Within r2SCAN+U, Ag2NiRhF8 (P2/m) is found to have a mean on site force constant (Ag) of 108 N/m, a mean on site force constant (Ni) of 220 N/m, a mean on site force constant (Rh) of 585 N/m and a mean on site force constant (F) of 114 N/m.